Computed values

We ran r2SCAN+rVV10 on the etch step (*O)2SiF2 + MeOH(g) → (*O)SiF2(OCH3) + *OH (MeOH breaking the Si-O back bond; once the site has reacted with 1 HF) on amorphous SiO$_{2}$ with a surface OH concentration of 4.1 × 10¹⁴ cm⁻² (at the Si that starts bonded to F at 1.57, F at 1.58, O at 1.59 and O at 1.61 Å, whose 1.61 Å bond breaks, 1.45 nm² cell) (remark: one patch of a glass that a learned potential made; one site of one small amorphous model; the surface is metastable, as it has a lower form; charges from the smooth valence density) and found that its net Bader charge on the atoms originating from the gas at the transition state is -0.04 e and its overall Bader (AIM) charge on the atoms of gas-phase origin with the products adsorbed on the surface is -0.08 e.